DFT results

| formula | symmetry | system | functional | remark | result |
|---|---|---|---|---|---|
| CsKH₂I₄ | I422, tetragonal | - | DFT-r2SCAN | without LO-TO splitting | top optical phonon 756 cm⁻¹ |
| ZrHfMo | P3m1 | - | PET-OMAD-S (machine-learned potential) | - | energy of formation 0.0 eV per atom |
| LiCu₂SbS₄ | I4̄2m, tetragonal | - | WC | - | volume 20 Å³ per atom |
| Ba₂SrRuO₆ | I4/m, tetragonal | -1.5% isotropic strain within the (001) plane | PBEsol+SOC | not the ground state | net moment 0.2 μB per atom |